DFT-r2SCAN run on Ba2CuSi3 (Fddd) finished: nearest neighbours (Cu–Si) = 2.40 Å, nearest neighbours (Si–Si) = 2.41 Å, nearest neighbours (Ba–Si) = 3.43 Å
DFT-r2SCAN run on NiPd4Au (Pmmm) finished: mean interband ε2 from 800 to 2500 nm = 48
DFT-r2SCAN run on FePd5Te (P4/mmm) finished: energy of formation = -0.22 eV/atom
DFT-r2SCAN run on Nb2RhPt (I4/mmm) finished: nearest neighbours (Nb–Nb) = 2.82 Å, nearest neighbours (Rh–Pt) = 2.82 Å
DFT-r2SCAN run on Lu2CuO4 (I4/mmm) finished: mean electron mass = 0.90 m_e
DFT-r2SCAN run on Hf3Pd2Zn3 (P-62m) finished: width of hyperbolic range = 0.00 eV, mean interband ε2 from 800 to 2500 nm = 37
DFT-r2SCAN run on Fr3(B12H12)Br (R-3m) finished: electrons per atom (filled shells, B 2p) = 2.4, electrons per atom (filled shells, H 1s) = 1.0, band centre from the valence band top (filled shells, H 1s) = -3.00 eV, electrons per atom (filled shells, Br 4p) = 5.8, band centre from the valence band top (filled shells, Br 4p) = -0.26 eV
r2SCAN+rVV10 run on Cs2RbPb2Cl7 (I4/mmm) finished: field gradient Vzz (Cs) = -4.43 ×10²¹ V/m², field gradient's asymmetry (Cs) = 0.00, quadrupole coupling size (Cs) = 0.367 MHz, highest NQR line (Cs) = 0.079 MHz, field gradient Vzz (Rb) = 0.69 ×10²¹ V/m², field gradient's asymmetry (Rb) = 0.00
r2SCAN+U run on Li4FeTaO6 (C2) finished: nearest neighbours (Ta–O) = 1.99 Å, nearest neighbours (Fe–O) = 2.01 Å, nearest neighbours (Li–O) = 2.07 Å
r2SCAN+rVV10 run on KAgSeCl6 (P312) finished: mean electron mass = 2.60 m_e
DFT-HSE06 run on RbSr2CdF8 (Pmmm) finished: sizes of the largest moments within atomic spheres (F) = 0.48 μB
DFT-r2SCAN run on Ba2PtZn7 (P-4m2) finished: interband ε2 (0.5 eV) = 95, interband ε2 (0.75 eV) = 56, interband ε2 (1 eV) = 40, interband ε2 (1.25 eV) = 27, interband ε2 (1.5 eV) = 21, interband ε2 (2 eV) = 13
r2SCAN+SOC run on CaIn2SnCl6 (R3) finished: valence spin splitting = 0.00 meV, conduction spin splitting = 16 meV, conduction spin splitting coefficient α = 0.09 eV Å
DFT-r2SCAN run on CaPt2InSi (P4/nmm) finished: states at Fermi level with spin-orbit coupling = 0.50 per eV per atom
r2SCAN+rVV10 run on CsKAu4P2 (I-4m2) finished: electron density of states mass = 0.48 m_e, effective density of conduction states at 300 K = 8.4e+18 per cm³, distance to the next conduction band = 0.25 eV, hole mass = 0.50 m_e, hole density of states mass = 1.6 m_e, effective density of valence states at 300 K = 5.2e+19 per cm³
DFT-r2SCAN run on Au2Zn (Immm) finished: nearest neighbours (Au–Zn) = 2.70 Å
DFT-r2SCAN run on Sc4Ni2Zn5 (P2/m) finished: interband ε2 (3 eV) = 12, interband ε2 (5 eV) = 7.6
DFT-r2SCAN run on Ca8Au2In (C2/m) (remark: elastically unstable) finished: elastic constant (C46) = 0.9 GPa
r2SCAN shifted to the HSE06 gap run on Sr2InNbO6 (C2/m) finished: onset of direct absorption at 1 per μm = 5.43 eV, theoretical onset above band gap = 0.27 eV, onset of direct absorption at 10 per μm = 5.50 eV, direct absorption at 589 nm = 0.00 per μm, efficiency of an ideal solar cell 0.5 μm thick by direct absorption = 0.0 %
DFT-r2SCAN run on Nb4ZnInC2 (P-6m2) finished: electrons per atom (filled shells, In 5p) = 2.2, band centre from the Fermi level (filled shells, In 5p) = -3.38 eV, electrons per atom (filled shells, C 2p) = 3.1, band centre from the Fermi level (filled shells, C 2p) = -4.71 eV
DFT-r2SCAN run on alpha-Nb2C (Pnma) finished: resistivity times mean free path along worst axis = 44.8 ×10⁻¹⁶ Ω m²
DFT-HSE06 run on Cu2PdSiSe4 (I-42m) finished: theoretical band gap = 0.00 eV
DFT-r2SCAN run on Y3Cu2Si3 (Cmcm) finished: nearest neighbours (Cu–Si) = 2.34 Å, nearest neighbours (Y–Si) = 2.85 Å
DFT-r2SCAN run on Ta3Cr3N (Fd-3m) finished: elastic constant (C11) = 462 GPa, elastic constant (C12) = 154 GPa, elastic constant (C44) = 133 GPa